* α-quartz silica [P3$_{2}$21], C–S defect pair (C$_\text{Si}$–S$_\text{O}$), charge -1, spin 1/2, about C1 symmetry, nucleus: O with 1 C at 1.33 Å and 1 Si at 1.60 Å, 1.33 Å from the atom with the most spin: r2SCAN on HSE06 geometries (remark: a lower, rearranged state exists; in a test radical the isotropic part was over 25% off the all-electron value) isotropic hyperfine parameter a for ¹⁷O -79.8 MHz, ¹⁷O dipolar hyperfine coupling T (A∥ = a$_{iso}$ + 2T) -13.8 MHz
* amorphous Si$_{3}$N$_{4}$ slab bearing 4.3 NH$_{2}$ and 4.3 NH per square nanometer of surface, band of the symmetric N-H stretch of NH2 bonded to Si (the higher in wavenumber of 2 such; one mode per cell) at the reacting site after the step N-H* + SiMe3(NMe2) → N-SiMe3* + HNMe2, supercell cross-section 1.2 nm²: rev-vdW-DF2 (remark: one small patch, and a learned potential made the glass; the product may have lower forms) average length of the stretching bonds 1.022 Å